First-principles data

Formula, Space group, Method, Remark, Formation enthalpy [eV atom⁻¹], experiment
Ta2Ca3O8, No. 12, r2SCAN meta-GGA, -, -3.20, -
PtMg2BaSi, No. 107, r²SCAN-L, -, -0.61, -
V2O3, No. 71, r2SCAN meta-GGA, -, -2.49, "V2O3 (R-3c): formation enthalpy -1219 kJ/mol, or -2.527 eV/atom (298 K)"
Hf3Co4Zn, R-3m, GAM, doubtful: it includes the strain energy of another functional's geometry, -0.19, -
VRu2Ga, Fm-3m, RPA@PBEsol, doubtful: it includes the strain energy of another functional's geometry, -0.52, -
Nb3Co2In3, P-62m, HSE06 hybrid DFT, -, -0.07, -
Cd2ZnIr3Sr6, No. 8, MACE-MPA-0 (machine-learned potential), -, -0.21, -
CoNbSi, No. 129, MACE-MPA-0 (machine-learned potential), -, -0.69, -
Cs2Ag2ZrS3Se, P1, optB88-vdW, -, -1.20, -
VLuO4, No. 63, r²SCAN+D3(BJ)-ATM, -, -3.18, -
ordered In0.2Ga0.4Al0.4As, No. 160, DFT (PBEsol), -, -0.32, -
GaNi6As, No. 123, r2SCAN meta-GGA, -, -0.22, -